Computed values

DFT (PBEsol) run on LaIr2Zn2B (P4/mmm) finished: density of states N(E) averaged over approximately EF ± 0.2 eV = 0.232 states/eV per atom, GH = 99.61 GPa, E_VRH = 247.5 GPa, elastic stiffness c11 = 385.6 GPa, elastic stiffness c12 = 96.36 GPa, elastic stiffness c13 = 63.58 GPa
r2SCAN meta-GGA run on L12 Pd3Cu finished: density of states N(E) averaged over approximately EF ± 0.2 eV = 0.946 states/eV per atom, unscreened plasma energy averaged over polarisation directions = 6.885 eV, directionally averaged resistivity–mean free path product = 6.159 10⁻¹⁶ Ω m²